Calculated properties

Formula	Theory	Remark	log10 of the doping limit in cm⁻³
GaAs, doped with 10^17.4 cm⁻³ Be, grown at 800 °C with anion share 0.5	VASP (PBEsol with hybrid band edges)	in holes, at the solubility limit	19.95